Au6GaAl (I4/mmm); r²SCAN; plasma energy ħω_p 7.56 eV; rms band velocity at the Fermi level 10.5 ×10⁵ m/s; ρ·λ 9.58 ×10⁻¹⁶ Ω m²; minimum plasma frequency 6.73 eV; largest principal value of ωp 7.94 eV; figure of merit ρλ along the optimal transport axis 8.93 ×10⁻¹⁶ Ω m²